First-principles data

Task: estimate the r2SCAN shifted to the HSE06 gap result for KH₃Cl₄ in R3̄c, rhombohedral.
Answer: long-wavelength refractive index 1.59, optical permittivity ε_opt 2.54, index of refraction at 589 nm 1.61, optical anisotropy Δn in the long-wavelength limit 0.125, birefringence at a wavelength of 589 nm 0.133 and constringence 49

Task: estimate the r2SCAN+U shifted to the HSE06 gap result for Cd2Mn3O8 in C2/m.
Answer: long-wavelength refractive index 2.35, optical permittivity ε_opt 5.50, index of refraction at 589 nm 2.47, optical anisotropy Δn in the long-wavelength limit 0.133, birefringence at a wavelength of 589 nm 0.165 and constringence 14

Q: What does r2SCAN+U shifted to the HSE06 gap give for SrCrF4 in C2/c?
A: The long-wavelength refractive index is 1.49, the optical permittivity ε_opt is 2.22, the index of refraction at 589 nm is 1.50, the optical anisotropy Δn in the long-wavelength limit is 0.013, the birefringence at a wavelength of 589 nm is 0.012 and the constringence is 75.

Task: estimate the r2SCAN+rVV10 shifted to the HSE06 gap result for C17H17ClO4 in P-1.
Answer: long-wavelength refractive index 1.79, optical permittivity ε_opt 3.19, index of refraction at 589 nm 1.85, optical anisotropy Δn in the long-wavelength limit 0.340, birefringence at a wavelength of 589 nm 0.411 and constringence 15

Task: estimate the r2SCAN shifted to the HSE06 gap result for LiSnO(AsO₄) in C2/c, monoclinic.
Answer: long-wavelength refractive index 1.74, optical permittivity ε_opt 3.03, index of refraction at 589 nm 1.77, optical anisotropy Δn in the long-wavelength limit 0.049, birefringence at a wavelength of 589 nm 0.050 and constringence 44

Task: estimate the r2SCAN shifted to the HSE06 gap result for Ag5Cl2F3 in C2/m.
Answer: long-wavelength refractive index 2.02, optical permittivity ε_opt 4.07, index of refraction at 589 nm 2.11, optical anisotropy Δn in the long-wavelength limit 0.048, birefringence at a wavelength of 589 nm 0.079 and photon energy at which the direct absorption coefficient reaches 1 μm⁻¹ 2.71 eV

Task: estimate the r2SCAN shifted to the HSE06 gap result for Cu₂ZnF₆ in Pnnm, orthorhombic.
Answer: long-wavelength refractive index 1.54, optical permittivity ε_opt 2.37, index of refraction at 589 nm 1.56, optical anisotropy Δn in the long-wavelength limit 0.046, birefringence at a wavelength of 589 nm 0.047 and constringence 41

Q: What does r2SCAN+U shifted to the HSE06 gap give for NaUSiO₅ in C2/c, monoclinic?
A: The long-wavelength refractive index is 1.81, the optical permittivity ε_opt is 3.27, the index of refraction at 589 nm is 1.84, the optical anisotropy Δn in the long-wavelength limit is 0.085, the birefringence at a wavelength of 589 nm is 0.093 and the constringence is 35.

Task: estimate the r2SCAN+rVV10 shifted to the HSE06 gap result for KSbSe₂ in P1̄, triclinic.
Answer: long-wavelength refractive index 2.71, optical permittivity ε_opt 7.35, index of refraction at 589 nm 3.24, optical anisotropy Δn in the long-wavelength limit 0.555, birefringence at a wavelength of 589 nm 0.964 and photon energy at which the direct absorption coefficient reaches 1 μm⁻¹ 2.17 eV

Task: estimate the r2SCAN shifted to the HSE06 gap result for Rb₂Tl₄O₇ in P3̄1m, trigonal.
Answer: long-wavelength refractive index 2.30, optical permittivity ε_opt 5.27, index of refraction at 589 nm 2.46, optical anisotropy Δn in the long-wavelength limit 0.084, birefringence at a wavelength of 589 nm 0.174 and photon energy at which the direct absorption coefficient reaches 1 μm⁻¹ 1.40 eV

Q: What does r2SCAN+rVV10 shifted to the HSE06 gap give for Na₂Tl₃GaBr₆ in C2/m, monoclinic?
A: The long-wavelength refractive index is 2.12, the optical permittivity ε_opt is 4.48, the index of refraction at 589 nm is 2.24, the optical anisotropy Δn in the long-wavelength limit is 0.043, the birefringence at a wavelength of 589 nm is 0.052 and the photon energy at which the direct absorption coefficient reaches 1 μm⁻¹ is 2.75 eV.

Task: estimate the r2SCAN+U shifted to the HSE06 gap result for Sr₂YWO₆ in P2₁/c, monoclinic.
Answer: long-wavelength refractive index 2.16, optical permittivity ε_opt 4.65, index of refraction at 589 nm 1.90, optical anisotropy Δn in the long-wavelength limit 0.034, birefringence at a wavelength of 589 nm 0.213 and photon energy at which the direct absorption coefficient reaches 1 μm⁻¹ 1.62 eV

Task: estimate the r2SCAN+rVV10 shifted to the HSE06 gap result for Na3ScNp2Se6 in C2/m.
Answer: long-wavelength refractive index 2.62, optical permittivity ε_opt 6.84, index of refraction at 589 nm 3.03, optical anisotropy Δn in the long-wavelength limit 0.469, birefringence at a wavelength of 589 nm 0.865 and photon energy at which the direct absorption coefficient reaches 1 μm⁻¹ 1.70 eV

Task: estimate the r2SCAN+U shifted to the HSE06 gap result for LiFeWO4Cl in P21/m.
Answer: long-wavelength refractive index 1.88, optical permittivity ε_opt 3.54, index of refraction at 589 nm 1.93, optical anisotropy Δn in the long-wavelength limit 0.042, birefringence at a wavelength of 589 nm 0.051 and constringence 27

Task: estimate the r2SCAN shifted to the HSE06 gap result for YNb₂O₅N in P1, triclinic.
Answer: long-wavelength refractive index 2.32, optical permittivity ε_opt 5.39, index of refraction at 589 nm 2.41, optical anisotropy Δn in the long-wavelength limit 0.140, birefringence at a wavelength of 589 nm 0.161 and constringence 20

Q: What does r2SCAN shifted to the HSE06 gap give for K3PaSi2O8 in P-3m1?
A: The long-wavelength refractive index is 1.67, the optical permittivity ε_opt is 2.79, the index of refraction at 589 nm is 1.69, the optical anisotropy Δn in the long-wavelength limit is 0.008, the birefringence at a wavelength of 589 nm is 0.009 and the constringence is 41.